formula & symmetry & case & theory & result \\
\hline
Ag2AlGaS4 & P3m1 & 3 + 3 superlattice & HSE06 & calculated band gap E$_{g}$ 1.8 eV \\
LaAuInGa2 & Imm2 & - & r²SCAN & calculated band gap E$_{g}$ 0.0 eV \\
Co1 Pt3 Rh2 & Cmmm & - & PBEsol & electronic density of states near the Fermi level (within about 0.4 eV) 1.403 states/eV per atom; DOS spin polarization near E$_{F}$ -13.47 %; maximum local spin moment 1.974 μ_B \\
F2 S1 Se1 Y2 & P2/c & (2+2) SL & PBEsol & m$_{e}$* 0.70 m₀ \\
ordered Ba$_{0.5}$Sr$_{0.5}$Sb$_{2}$ & Pm & (1+1) SL & SCAN & electronic density of states near the Fermi level (within about 0.4 eV) 0.186 states/eV per atom \\
ordered TiSe$_{0.5}$S$_{0.5}$ & P$\bar{6}$m2 & (1+1) SL & TM & calculated band gap E$_{g}$ 0.0 eV \\
Al1 Sc1 Te3 & Pmm2 & (2+2) SL & r²SCAN & reciprocal of the direction-averaged inverse hole effective mass 0.745 m₀ \\
Ga1 Hf2 Ni2 Pd2 Zn1 & P$\bar{4}$m2 & (2+2) SL & OFR2 & heat of formation -0.6 eV atom⁻¹ \\